Q: What does SevenNet-l3i5 (machine-learned potential) give for hexagonal NaScS₂ (P6₃/mmc, #194)?
A: The volume is 20.6 Å³ per atom.

Task: estimate the GLLB-SC result for orthorhombic Ta₃N₅ (Cmcm, #63) (under +4.5% shear between [001] and [010]).
Answer: theoretical band gap 2.62 eV

Task: estimate the DFT (PBEsol) result for Ca5S4Se (C2/m).
Answer: formation energy -2.17 eV per atom

Task: estimate the MACE-MPA-0 (machine-learned potential) result for tetragonal Ta₃Ir₄Co (P4/mmm, #123).
Answer: shear modulus (Hill average) 91.84 GPa, Young's modulus (Hill average) 247.8 GPa, elastic constant C11 390.7 GPa, elastic constant C12 173.3 GPa, elastic constant C13 231.7 GPa and elastic constant C33 431.9 GPa

Q: What does r²SCAN+D3(BJ) give for tetragonal GaAl₄N₂As₃ (I4̄m2, #119) (at 12 GPa)?
A: The volume is 15.1 Å³ per atom.

Q: What does TASK give for tetragonal La₆Sn₃Se₂ (I4/mmm, #139)?
A: The density of states within about 0.4 eV of the Fermi level is 0.409 states/eV per atom.

Q: What does DFT (PBEsol) give for tetragonal Zr₂TiC₂ (P4/mbm, #127)?
A: The density of states within about 0.2 eV of the Fermi level is 0.796 states/eV per atom.

Task: estimate the DFT-LDA result for tetragonal Hg₄SSe₂Te (P4mm, #99).
Answer: formation energy -0.22 eV per atom

Q: What does HSE06 hybrid DFT give for tetragonal MgZnS₂ (P4̄m2, #115) (biaxial ε_∥ = -0.75%, (001) plane)?
A: The lowest optical phonon at the zone centre (negative if imaginary) is 102.6 cm⁻¹.

Q: What does DFT (PBEsol) give for Cu2AgIn4 (R-3m)?
A: The volume is 20.3 Å³ per atom.

Q: What does r2SCAN meta-GGA give for triclinic Sb₄Ta₂O₁₁ (P1̄, #2) (biaxial ε_∥ = +3%, (001) plane) (remark: doubtful: a label or description may not fit the structure that was computed)?
A: The longest distance from Sb to its first shell of neighbours is 2.791 Å.

Task: estimate the HSE06+D3 result for cubic CO₂ (Pa3̄, #205).
Answer: theoretical smallest direct gap 8.562 eV

Task: estimate the SevenNet-0 (machine-learned potential) result for orthorhombic Cr₂WCo₅ (Cmmm, #65).
Answer: volume 11.5 Å³ per atom

Q: What does PBEsol+DMFT give for triclinic TiAu₂Ag₆ (P1̄, #2) (fixed MnAu₂Ag₆ cell)?
A: The largest lasting moment of a d shell in the paramagnet is 0.451 μB, the largest instantaneous moment of a d shell is 1.733 μB and the mass enhancement of the quasiparticles is 1.252.

Task: estimate the DFT (PBEsol) result for MoFe3B4 (Pm).
Answer: volume 8.5 Å³ per atom

Q: What does r²SCAN0 give for orthorhombic Bi₂Se₃ (Pnma, #62) (+1.5% uniaxial deformation along [010], cell otherwise fixed)?
A: The theoretical smallest direct gap is 2.344 eV.
Experimentally, unstrained Bi2Se3 (tetradymite, R-3m) has a band gap of 0.27 eV (298 K).

Q: What does PBEsol0 give for SiSb4Te7 (P-3m1) (remark: doubtful)?
A: The theoretical smallest direct gap is 1.034 eV.

Q: What does r2SCAN meta-GGA give for triclinic C₃₀H₁₆N₉ (P1̄, #2)?
A: The magnetic moment is 0.02 μB per atom.

Q: What does r²SCAN+rVV10 give for cubic ErTl₃ (Pm3̄m, #221) (remark: not the ground state)?
A: The magnetic moment is 0.65 μB per atom.

Q: What does HSE06+D3(BJ) give for rhombohedral Tl₂Ga₂S₃Se (R3m, #160)?
A: The theoretical band gap is 0.83 eV.

Task: estimate the MACE-MPA-0 (machine-learned potential) result for tetragonal In₄Ga₃AlAs₈ (P4̄m2, #115).
Answer: volume 26.7 Å³ per atom

Task: estimate the r2SCAN meta-GGA result for orthorhombic Ca₃InNSb₂ (Immm, #71).
Answer: density of states within about 0.2 eV of the Fermi level 0.088 states/eV per atom

Task: estimate the r2SCAN meta-GGA result for Sc3Zn4Si2 (P-62m).
Answer: elastic constant C33 185.7 GPa, elastic constant C44 96.56 GPa, Poisson's ratio (Hill average) 0.195, longitudinal speed of sound in a polycrystal 6.370 km/s, transverse speed of sound in a polycrystal 3.921 km/s and elastic Debye temperature 506.8 K

Q: What does r2SCAN meta-GGA give for L12 TiPt₃ (Pm3̄m, #221) (-3% uniaxial strain parallel to [110]) (remark: doubtful)?
A: The density of states within about 0.2 eV of the Fermi level is 0.397 states/eV per atom.